{"compound": "Cl solute at the 52.2° asymmetric (3 -4 0)/(2 -11 10) boundary, Σ75, in FCC Cu", "system": "lowest-energy structure located, 4.17 solutes per nm²", "method": "r2SCAN meta-GGA", "remark": "not checked against measurements; the solute changed the boundary's structure", "E_seg relative to the most stable site in bulk Cu, averaged per solute atom (negative if bound) [eV]": -2.01}